Ba8RhPt2Zn (P2/m) by r²SCAN -> D(EF) 0.53 per eV per atom
Ba2LaAg3O6 (P4/mmm) by r²SCAN -> σ_abs/V for a small spherical nanoparticle in water at λ = 400–700 nm 5.8 μm²/μm³, σ_abs/V for a small spherical nanoparticle in water at λ = 700–1350 nm 22 μm²/μm³
LaNi3Cu (Imma) by r²SCAN -> (ρλ)_max (worst transport axis) 32.4 ×10⁻¹⁶ Ω m², degree of spin polarization of the current 14 %
Li7N2Cl (R-3m) by HSE -> computed Eg 2.49 eV
V(CO3)2 (P21/c) by r2SCAN+U -> conduction-band density-of-states effective mass 1.8 m_e, Nc at room temperature 6.1e+19 per cm³, ΔE to next CB (same spin) 0.00 eV, E_CBM(opposite spin) − E_CBM 0.70 eV, hole eff. mass 5.5 m_e, density-of-states mass md* for holes 5.2 m_e
Ni7PtSi8 (P-1) by r²SCAN -> heat of formation -0.50 eV/atom
La2AuO4 (Cmce) by r²SCAN -> density of states at the Fermi level with spin-orbit coupling 0.08 per eV per atom
Ni5SnSe2 (I4/mmm) by r2SCAN+rVV10 -> heat of formation -0.28 eV/atom
Na3Li2RuO6 (C2/m) by r²SCAN -> D(EF) 0.31 per eV per atom
AgMn4O8 (I4/m) by r2SCAN+U -> avg. Bader charge (Ag) 0.72 e, avg. Bader charge (Mn) 1.98 e, avg. Bader charge (O) -1.08 e
Sc3NiSn2 (Pnma) by r²SCAN -> nickel site moment 0.11 Bohr magnetons
double perovskite LiLa2MoO6 by r2SCAN+U -> hole mass 13° off the c-axis 6.8 m_e, hole effective mass along [010] 9.6 m_e, hole effective mass at 13° from the normal to the bc plane 18 m_e
Ba4AsOTe (Cmcm) by r2SCAN+rVV10 -> 450 nm reflectance 27 %, 550 nm reflectance 25 %, 633 nm reflectance 18 %, 650 nm reflectance 17 %
Fe2IrO6 (Pnnm) by r2SCAN+U -> computed Eg 0.55 eV
CaY5Au6 (Cmmm) by r²SCAN -> (ρλ)_max (worst transport axis) 16.0 ×10⁻¹⁶ Ω m²
Ti3C2N (Immm) by r²SCAN -> shear modulus 214 GPa, elastic modulus (E) 510 GPa, Poisson's ratio (μ) 0.19, calculated density 5.08 g/cm³, modulus of hydrostatic compression 276 GPa, A^U 0.00